First-principles data

* sphalerite (ZnS), (V_S–V_Zn) defect complex, charge 0, atom: S with 3 Zn at 2.25 to 2.27 Å, 2.2 Å from the defect: PBEsol ΔSCF on r²SCAN geometries (remark: such values missed their lab check, which had only other elements) S 2p BE shift vs. pristine crystal -0.85 eV